Simulation summary

At the HSE06@PBE level, MoWO6 (Amm2) (+0.8% biaxial strain in the (001) plane) shows a theoretical band gap of 2.89 eV.